Computed values

freestanding Hf₀.₅Zr₀.₅O₂ membrane with (100) faces and 6 cation layers, derived from the antipolar orthorhombic Pbca polymorph, indices based on a 10.0 × 5.2 × 5.1 Å unit cell, layered Hf/Zr ordering, 2 adsorbed HF per face, 27 Å² surface cell | one-shot HSE06 on r2SCAN+rVV10 orbitals and geometries (remark: not checked against measurements) | surface energy (mean of both faces, relative to the crystal and free HF at 0 K): -0.8 J m⁻² | formation energy relative to monoclinic P21/c bulk and gas-phase HF at 0 K: -169.2 meV per cation | total energy of the corresponding bulk phase relative to the bulk m-phase (P21/c): 54.8 meV per cation